DFT results

Compound  System  Functional  Remark  Result
β-Si3N4(0001) with 6.0 NH2 and 6.0 NH per nm²  C atom (in C10H24MoN3; bonded to 3 H and C; one of 6 alike) of the adsorbed product of the step N-H* + Mo(NtBu)2(NMe2)2 → N-Mo(NtBu)2(NMe2)* + HNMe2, coverage 0.67 per nm²  PBEsol ΔSCF on r2SCAN+rVV10 geometries  not checked against measurements; the product may have lower forms  core-level C 1s binding-energy shift (relative to C bonded to 3 H and C in gaseous Mo(NtBu)2(NMe2)2) -0.76 eV
dehydrated amorphous SiO2 surface exposing strained silicon atoms and bearing 1.4 free OH groups per square nanometer  C atom (bonded to 3 H and N; one of 2 alike) of intact adsorbed SiMe3(NMe2), coverage 0.69 per nm²  HSE06 ΔSCF on r2SCAN+rVV10 geometries  not checked against measurements; one small patch, and a learned potential made the glass; the surface is metastable, as it has a lower form  core-level C 1s binding-energy shift (relative to C bonded to 3 H and N in gaseous SiMe3(NMe2)) 0.81 eV
bare Ru(0001)  C atom (in C14H17Ru; bonded to 3 H and C) of the adsorbed product of the step Ru(EtCp)2 → C14H17Ru* + H* (Ru(EtCp)2 dissociates at a C-H bond of an ethyl's CH3), coverage 0.99 per nm²  PBEsol ΔSCF on r2SCAN+rVV10 geometries  not checked against measurements; the product may have lower forms; the hole is probably overscreened in this small cell; a charge-transfer final state, so the main line may lie higher  core-level C 1s binding-energy shift (relative to C bonded to 3 H and C in gaseous Ru(EtCp)2, after adding the adsorbate-free surface's work function) 0.72 eV
bare α-Al2O3(0001)  C atom (in C5HF6O2; bonded to H and 2 C) of reacted hexafluoroacetylacetone (enol) (split into C5HF6O2 (on Al) and H (on O)), coverage 0.73 per nm²  HSE06 ΔSCF on r2SCAN+rVV10 geometries  not checked against measurements; other products may be lower; less sure, as electrons probably drifted into a level that the hole pulls down  core-level C 1s binding-energy shift (relative to C bonded to H and 2 C in gaseous Hhfac) -0.91 eV
amorphous InGaZnO4 with 6.9 OH groups/nm²  C atom (bonded to H and 2 C, and to In of the surface) of intact adsorbed MgCp2, coverage 0.86 per nm²  r2SCAN ΔSCF on r2SCAN+rVV10 geometries  not checked against measurements; one small patch, and a learned potential made the glass; the surface is metastable, as it has a lower form; partly dissociated, with a bond stretched by over 18%; a bond of the surface opens  core-level C 1s binding-energy shift (relative to C bonded to H, 2 C and Mg in gaseous MgCp2) -0.97 eV; initial-state part of the C 1s shift (relative to C bonded to H, 2 C and Mg in gaseous MgCp2) 0.34 eV; final-state (screening) part of the C 1s shift (relative to C bonded to H, 2 C and Mg in gaseous MgCp2) -1.31 eV
pristine rhodium (111) substrate  C atom (in C2H5Zn; bonded to 2 H, C and Zn) of the adsorbed product of the step ZnEt2 → ZnEt* + Et*, coverage 1.01 per nm²  RPBE ΔSCF on r2SCAN+rVV10 geometries  not checked against measurements; the product may have lower forms  core-level C 1s binding-energy shift (relative to C bonded to 2 H, C and Zn in gaseous ZnEt2, after adding the adsorbate-free surface's work function) -1.47 eV
bare W(110)  C atom (bonded to H and 2 C, and to 2 W of the surface; one of 2 alike) of intact adsorbed thiophene, coverage 0.88 per nm²  PBEsol ΔSCF on r2SCAN+rVV10 geometries  not checked against measurements; at best metastable, as a reacted form is lower  core-level C 1s binding-energy shift (relative to C bonded to H and 2 C in gaseous thiophene, after adding the adsorbate-free surface's work function) -1.09 eV
H-terminated Si(100)-(2×1) (one H per dimer atom)  C atom (in C7H7O; bonded to 2 H, O and C) of reacted benzaldehyde (turned into C7H7O (with H from the slab, on Si)), coverage 0.85 per nm²  PBEsol ΔSCF on r2SCAN+rVV10 geometries  not checked against measurements; other products may be lower  core-level C 1s binding-energy shift (relative to C bonded to H, O and C in gaseous benzaldehyde) -2.05 eV
pristine copper (111) substrate  C atom (bonded to 3 H and C; 3.4 Å above the adsorbate-free surface's top heavy atom; one of 2 alike) of intact adsorbed AlEt3, coverage 1.14 per nm²  RPBE ΔSCF on r2SCAN+rVV10 geometries  not checked against measurements  core-level C 1s binding-energy shift (relative to C bonded to 3 H and C in gaseous AlEt3, after adding the adsorbate-free surface's work function) -1.50 eV
bare Pnma-NiSi(010) (shortest cell edge along b)  C atom (bonded to 3 H and C; one of 4 alike) of intact adsorbed SiH3(NiPr2), coverage 0.89 per nm²  PBEsol ΔSCF on r2SCAN+rVV10 geometries  not checked against measurements; the thin slab distorts; the surface is metastable, as it has a lower form  core-level C 1s binding-energy shift (relative to C bonded to 3 H and C in gaseous SiH3(NiPr2), after adding the adsorbate-free surface's work function) -0.87 eV
4H-silicon carbide  Zr-on-Si substitution, 4H polytype, charge 0, on the Si site with 4 C at 1.88 to 1.89 Å, atom: C with 3 Si at 1.84 to 1.85 Å and 1 Zr at 2.11 Å, 2.1 Å from the defect  HSE06 ΔSCF on r2SCAN geometries  such values missed their lab check  core-level C 1s binding-energy shift (relative to the same site in the perfect crystal) -0.67 eV; core-level C 1s binding-energy shift (relative to the mean over C's sites in the perfect crystal) -0.69 eV
clean RuAl(110)  C atom (in C5CrO5; bonded to O and Cr; one of 2 alike) of reacted Cr(CO)6 (split into C5CrO5 (on Al and Ru) and CO (on Al and Ru)), coverage 1.00 per nm²  r2SCAN ΔSCF on r2SCAN+rVV10 geometries  not checked against measurements; other products may be lower  core-level C 1s binding-energy shift (relative to C bonded to O and Cr in gaseous Cr(CO)6, after adding the adsorbate-free surface's work function) -3.22 eV; initial-state part of the C 1s shift (relative to C bonded to O and Cr in gaseous Cr(CO)6, after adding the adsorbate-free surface's work function) -0.73 eV; final-state (screening) part of the C 1s shift (relative to C bonded to O and Cr in gaseous Cr(CO)6, after adding the adsorbate-free surface's work function) -2.49 eV
bare TiN(100)  C atom (bonded to O and 2 C, and to Ti of the surface) of intact adsorbed acetone, coverage 0.86 per nm²  RPBE ΔSCF on r2SCAN+rVV10 geometries  not checked against measurements  core-level C 1s binding-energy shift (relative to C bonded to O and 2 C in gaseous acetone, after adding the adsorbate-free surface's work function) -6.17 eV
hydroxylated m-HfO2(-111) with terminal and bridging OH coverages of 2.3 and 2.3 nm⁻²  C atom (in C13H17Hf; bonded to 3 C and Hf; one of 2 alike) of the adsorbed product of the step O-H* + Hf(MeCp)2Me(OMe) → O-Hf(MeCp)2Me* + MeOH, coverage 0.76 per nm²  PBEsol ΔSCF on r2SCAN+rVV10 geometries  not checked against measurements; the product may have lower forms  core-level C 1s binding-energy shift (relative to C bonded to 3 C and Hf in gaseous Hf(MeCp)2Me(OMe)) -0.42 eV
uncovered (111) face of CoSi2 with a terminal silicon–cobalt–silicon trilayer  C atom (bonded to H, 2 C and Pt; one of 3 alike) of intact adsorbed Pt(MeCp)Me3, coverage 0.91 per nm²  RPBE ΔSCF on r2SCAN+rVV10 geometries  not checked against measurements  core-level C 1s binding-energy shift (relative to C bonded to H, 2 C and Pt in gaseous Pt(MeCp)Me3, 1.43, 1.43 and 2.33 Å from its heavy neighbours, after adding the adsorbate-free surface's work function) -0.26 eV
O(2×1)/Mo(110) with threefold-hollow adsorption at θ_O = 0.5  C atom (in C2H6N; bonded to 3 H and N; one of 2 alike) of reacted Hf(NMe2)4 (split into C6H18HfN3 (on Mo and O) and C2H6N (on Mo)), coverage 0.89 per nm²  RPBE ΔSCF on r2SCAN+rVV10 geometries  not checked against measurements; other products may be lower  core-level C 1s binding-energy shift (relative to C bonded to 3 H and N in gaseous Hf(NMe2)4, after adding the adsorbate-free surface's work function) -0.79 eV
Ir(111), with a quarter layer of O in fcc hollows (2×2)  C atom (bonded to 3 H and N; one of 6 alike) of intact adsorbed SiH(NMe2)3, coverage 0.98 per nm²  RPBE ΔSCF on r2SCAN+rVV10 geometries  not checked against measurements; at best metastable, as a reacted form is lower  core-level C 1s binding-energy shift (relative to C bonded to 3 H and N in gaseous SiH(NMe2)3, after adding the adsorbate-free surface's work function) -0.32 eV
cubic diamond (carbon)  substitutional Ge impurity, charge 0, atom: C with 3 C at 1.51 Å and 1 Ge at 1.77 Å, 1.8 Å from the defect  HSE06 ΔSCF on r2SCAN geometries  such values missed their lab check; r2SCAN's shift here is over 25% off that measured for like bonds  core-level C 1s binding-energy shift (relative to the perfect crystal) -1.15 eV
bare hexagonal La2O3(0001)  C atom (in C6H18HfN3; bonded to 3 H and N; one of 6 alike) of the adsorbed product of the step Hf(NMe2)4 → Hf(NMe2)3* + NMe2*, coverage 0.83 per nm²  HSE06 ΔSCF on r2SCAN+rVV10 geometries  not checked against measurements; the product may have lower forms; a little less sure, as it converged slowly  core-level C 1s binding-energy shift (relative to C bonded to 3 H and N in gaseous Hf(NMe2)4) -1.36 eV
nitrided SiO2 on the polar faces of 4H-SiC  C atom (bonded to 1 O at 1.43 Å and 3 Si at 1.88 to 1.95 Å; bonded to the added O; 0.7 Å into the 4H-SiC from the interface at the C face (000-1) of 4H-SiC) at interstitial O (charge -2; 0.6 Å into the amorphous SiO2 from the interface at the C face (000-1) of 4H-SiC) in a stack  r2SCAN ΔSCF on HSE06 geometries  atoms' shifts narrowly missed their lab check; one small model of the interface; a lower structure may be missing  core-level C 1s binding-energy shift (relative to the mean line inside the 4H-SiC without the defect) 0.56 eV
clean (010) surface of β-Ga2O3  C atom (in C5HF6O2; bonded to O and 2 C, and to O of the surface) of reacted hexafluoroacetylacetone (enol) (split into C5HF6O2 (on Ga and O) and H (on O)), coverage 0.73 per nm²  r2SCAN ΔSCF on r2SCAN+rVV10 geometries  not checked against measurements; the surface is metastable, as it has a lower form; other products may be lower  core-level C 1s binding-energy shift (relative to C bonded to O and 2 C in gaseous Hhfac, 1.23, 1.43 and 1.54 Å from its heavy neighbours) -0.27 eV; initial-state part of the C 1s shift (relative to C bonded to O and 2 C in gaseous Hhfac, 1.23, 1.43 and 1.54 Å from its heavy neighbours) 1.01 eV; final-state (screening) part of the C 1s shift (relative to C bonded to O and 2 C in gaseous Hhfac, 1.23, 1.43 and 1.54 Å from its heavy neighbours) -1.28 eV
Si0.5Ge0.5(100)-(2×1), with one H on each dimer atom  C atom (in C2H5; bonded to 3 H and C) of reacted C2H4 (turned into C2H5 (with H from the slab, on Si)), coverage 0.82 per nm²  HSE06 ΔSCF on r2SCAN+rVV10 geometries  not checked against measurements; one random arrangement of the alloy; other products may be lower  core-level C 1s binding-energy shift (relative to C bonded to 2 H and C in gaseous C2H4) -1.45 eV